Simulation summary

ATS-SiO₂ (330 K, 3 bar), 5% Cl₂/N₂ mixture, pressure swing down to 0.02 bar
functional: PBE-D4
working capacity (WC): 1.39 mmol/g